{"formula": "NbAl", "sg": "P213", "xc": "GGA-PBEsol", "average DOS within approximately ±0.2 eV of the Fermi level [states/eV per atom]": 0.840}
{"formula": "TiSnTaSe6", "sg": "P3m1", "xc": "DFT-LDA", "average DOS within approximately ±0.2 eV of the Fermi level [states/eV per atom]": 0.357}
{"formula": "VZn5", "sg": "P2/m", "case": "on the lattice of ZrZn5", "xc": "DFT-LDA", "average DOS within approximately ±0.2 eV of the Fermi level [states/eV per atom]": 0.461}
{"formula": "ScTa5", "sg": "Cmmm", "xc": "GGA-PBEsol", "average DOS within approximately ±0.2 eV of the Fermi level [states/eV per atom]": 1.463, "modulus of rigidity (Hill average) [GPa]": 52.58, "Hill Young's modulus EH [GPa]": 142.5, "Poisson's ratio (Hill)": 0.355, "isotropic aggregate VP [km s⁻¹]": 4.026, "S-wave velocity of the polycrystalline material [km s⁻¹]": 1.909}
{"formula": "Ti2CrMn2Fe", "sg": "C2/m", "case": "fixed Zr2CrMn2Fe cell", "xc": "rVV10", "remark": "doubtful", "average DOS within approximately ±0.2 eV of the Fermi level [states/eV per atom]": 1.012, "spin polarization ratio near the Fermi energy [%]": 8.31, "largest local magnetic moment (spin contribution) [μB]": 2.197}
{"formula": "La2NiZn", "sg": "Amm2", "case": "at 4.5 GPa", "xc": "rVV10", "average DOS within approximately ±0.2 eV of the Fermi level [states/eV per atom]": 1.019, "average Fermi velocity [10⁵ m/s]": 2.647}
{"formula": "CaLaAg2As2", "sg": "P-3m1", "case": "fixed CaLaPd2As2 cell", "xc": "r²SCAN", "average DOS within approximately ±0.2 eV of the Fermi level [states/eV per atom]": 0.313, "free-carrier plasma energy averaged over all directions [eV]": 2.715, "ħω_p,ab [eV]": 3.082, "Drude plasma frequency for light polarized along c [eV]": 1.766, "directionally averaged resistivity–mean free path product [10⁻¹⁶ Ω m²]": 29.49, "(ρλ)_ab [10⁻¹⁶ Ω m²]": 23.33}
{"formula": "full-Heusler CrCo2Al", "case": "+2% equibiaxial strain in (001)", "xc": "r²SCAN", "average DOS within approximately ±0.2 eV of the Fermi level [states/eV per atom]": 0.657, "average Fermi velocity [10⁵ m/s]": 1.963, "spin polarization ratio near the Fermi energy [%]": 87.55, "largest local magnetic moment (spin contribution) [μB]": 1.613, "strain-induced change in total energy [meV atom⁻¹]": 7.949, "average in-plane normal stress (+ tensile, − compressive) [GPa]": 5.404}
{"formula": "PdIn2SnBi", "sg": "P3m1", "xc": "SG4", "average DOS within approximately ±0.2 eV of the Fermi level [states/eV per atom]": 0.441}
{"formula": "Ta2WTi", "sg": "Fm-3m", "case": "fixed Ta2WCu cell", "xc": "HSE", "average DOS within approximately ±0.2 eV of the Fermi level [states/eV per atom]": 1.117, "average Fermi velocity [10⁵ m/s]": 5.663}
{"formula": "tetragonal Pt2Si", "case": "-2% axial strain in the [001] direction", "xc": "HSE", "average DOS within approximately ±0.2 eV of the Fermi level [states/eV per atom]": 0.229, "average Fermi velocity [10⁵ m/s]": 11.03, "strain-induced change in total energy [meV atom⁻¹]": 3.331, "applied uniaxial stress (σ > 0 for tension) [GPa]": -2.480}
{"formula": "Pd3FeZn2", "sg": "P4/mmm", "case": "fixed Pd3FeCu2 cell", "xc": "r²SCAN", "average DOS within approximately ±0.2 eV of the Fermi level [states/eV per atom]": 0.515, "spin polarization ratio near the Fermi energy [%]": -42.87, "largest local magnetic moment (spin contribution) [μB]": 3.359}
{"formula": "ScCu3", "sg": "P63/mmc", "case": "fixed ScRh3 cell", "xc": "HSE", "average DOS within approximately ±0.2 eV of the Fermi level [states/eV per atom]": 0.470}
{"formula": "WOBr3", "sg": "C2/m", "case": "-2% uniaxial strain along [100]", "xc": "r²SCAN+rVV10", "average DOS within approximately ±0.2 eV of the Fermi level [states/eV per atom]": 0.862}
{"formula": "Pd2RhIn3", "sg": "P-3m1", "xc": "r²SCAN+rVV10", "average DOS within approximately ±0.2 eV of the Fermi level [states/eV per atom]": 0.437}
{"formula": "YMo2Si2C", "sg": "P4/mmm", "xc": "r²SCAN", "average DOS within approximately ±0.2 eV of the Fermi level [states/eV per atom]": 0.470, "free-carrier plasma energy averaged over all directions [eV]": 4.031, "ħω_p,ab [eV]": 4.074, "Drude plasma frequency for light polarized along c [eV]": 3.943, "directionally averaged resistivity–mean free path product [10⁻¹⁶ Ω m²]": 14.46, "(ρλ)_ab [10⁻¹⁶ Ω m²]": 14.22}
{"formula": "LaRh2Zn3", "sg": "P6/mmm", "xc": "HSE", "average DOS within approximately ±0.2 eV of the Fermi level [states/eV per atom]": 0.500}
{"formula": "LiAg4H5", "sg": "I4/m", "xc": "r²SCAN", "average DOS within approximately ±0.2 eV of the Fermi level [states/eV per atom]": 0.017}
{"formula": "Sr2PtAl", "sg": "R3m", "case": "-2% uniaxial strain along [11-20]", "xc": "GGA-PBEsol", "average DOS within approximately ±0.2 eV of the Fermi level [states/eV per atom]": 0.816, "average Fermi velocity [10⁵ m/s]": 4.063, "strain-induced change in total energy [meV atom⁻¹]": 0.829, "applied uniaxial stress (σ > 0 for tension) [GPa]": -0.355}
{"formula": "WPd3", "sg": "I4/mmm", "xc": "r²SCAN", "average DOS within approximately ±0.2 eV of the Fermi level [states/eV per atom]": 0.616, "average Fermi velocity [10⁵ m/s]": 4.181}
{"formula": "TaAu5", "sg": "P4/mmm", "xc": "r²SCAN+SOC", "average DOS within approximately ±0.2 eV of the Fermi level [states/eV per atom]": 0.430}
{"formula": "CuScSn", "sg": "P63mc", "xc": "r²SCAN", "average DOS within approximately ±0.2 eV of the Fermi level [states/eV per atom]": 0.168}
{"formula": "HfZrGe", "sg": "P4/nmm", "xc": "HSE", "average DOS within approximately ±0.2 eV of the Fermi level [states/eV per atom]": 0.530}
{"formula": "ZrMoRu", "sg": "I4mm", "xc": "r²SCAN+SOC", "average DOS within approximately ±0.2 eV of the Fermi level [states/eV per atom]": 0.852, "average Fermi velocity [10⁵ m/s]": 3.431}
{"formula": "Mg6Bi2N", "sg": "Fm-3m", "xc": "GGA-PBEsol", "average DOS within approximately ±0.2 eV of the Fermi level [states/eV per atom]": 0.323}
{"formula": "HfTiCN", "sg": "I41md", "case": "fixed HfZrCN cell", "xc": "GGA-PBEsol", "average DOS within approximately ±0.2 eV of the Fermi level [states/eV per atom]": 0.337}
{"formula": "TaRhNiLi", "sg": "I-4m2", "xc": "HSE", "average DOS within approximately ±0.2 eV of the Fermi level [states/eV per atom]": 0.325, "average Fermi velocity [10⁵ m/s]": 5.916}
{"formula": "Al3BP3Sb", "sg": "P3m1", "xc": "TPSS", "average DOS within approximately ±0.2 eV of the Fermi level [states/eV per atom]": 0.141}
{"formula": "fluorite-type PtAl2", "sg": "Fm-3m", "case": "-3.6% uniaxial strain along [001], other dimensions held", "xc": "HSE12s", "average DOS within approximately ±0.2 eV of the Fermi level [states/eV per atom]": 0.331, "average Fermi velocity [10⁵ m/s]": 11.64, "strain-induced change in total energy [meV atom⁻¹]": 15.94, "applied uniaxial stress (σ > 0 for tension) [GPa]": -8.375}
{"formula": "AgCu", "sg": "Pm-3m", "case": "fixed PdCu cell", "xc": "mTASK", "average DOS within approximately ±0.2 eV of the Fermi level [states/eV per atom]": 0.240, "average Fermi velocity [10⁵ m/s]": 14.74}
{"formula": "TiAgAu", "sg": "I4mm", "case": "on the lattice of TiPtAu", "xc": "WC", "average DOS within approximately ±0.2 eV of the Fermi level [states/eV per atom]": 0.578, "average Fermi velocity [10⁵ m/s]": 2.301, "spin polarization ratio near the Fermi energy [%]": 27.73, "largest local magnetic moment (spin contribution) [μB]": 0.299}
{"formula": "CdLaY", "sg": "Cmcm", "xc": "rev-vdW-DF2", "average DOS within approximately ±0.2 eV of the Fermi level [states/eV per atom]": 0.989}